crystal & symmetry & case & theory & remark & result \\
\hline
O6ScTaZr & P42nm, #102 & +2.4% equibiaxial strain in (001) & DFT-r2SCAN & - & lowest optical phonon at the zone centre (negative if imaginary) 53.02 cm⁻¹ \\
Sn7Se5Te2 & R-3m & - & PET-MAD-S 1.6 (machine-learned potential) & - & lowest optical phonon at the zone centre (negative if imaginary) -38.42 cm⁻¹ \\
BPtRh2Sc & P4/mmm, #123 & - & DFT-HSE06 & - & lowest optical phonon at the zone centre (negative if imaginary) 97.93 cm⁻¹ \\
MgNa2Se4Sn & I-4, #82 & at a pressure of 2 GPa & DFT-PBEsol & - & lowest optical phonon at the zone centre (negative if imaginary) 51.81 cm⁻¹; mean electronic relative permittivity 5.782; long-wavelength refractive index (mean over directions) 2.405; birefringence (extraordinary less ordinary index) -0.055 \\
Ga3TiV2 & Cmmm, #65 & - & DFT-HSE06 & - & lowest optical phonon at the zone centre (negative if imaginary) 178.3 cm⁻¹ \\
SiZn & R-3m, #166 & - & DFT-r2SCAN & - & lowest optical phonon at the zone centre (negative if imaginary) -80.34 cm⁻¹ \\
FeGa2Te4 & P-42m & - & DFT-r2SCAN & not the ground state & lowest optical phonon at the zone centre (negative if imaginary) 56.49 cm⁻¹ \\
CuSb2Sn & Cmmm, #65 & - & HISS & - & lowest optical phonon at the zone centre (negative if imaginary) 53.72 cm⁻¹ \\
Cs3F3O3Te & R3, #146 & - & r²SCAN+D4 & - & lowest optical phonon at the zone centre (negative if imaginary) 32.37 cm⁻¹; mean electronic relative permittivity 2.604; long-wavelength refractive index (mean over directions) 1.614; birefringence (extraordinary less ordinary index) -0.013 \\
ScRhCuZn & F-43m & - & DFT-HSE06 & - & lowest optical phonon at the zone centre (negative if imaginary) 117.4 cm⁻¹ \\
ordered Sn0.5Ge0.5O2 & Pmmm, #47 & uniaxially strained by +3% along [100] & MACE-MPA-0 (machine-learned potential) & - & lowest optical phonon at the zone centre (negative if imaginary) 91.94 cm⁻¹ \\
Au3PS4 & P-43m, #215 & - & DFT-PBEsol & - & lowest optical phonon at the zone centre (negative if imaginary) -26.31 cm⁻¹ \\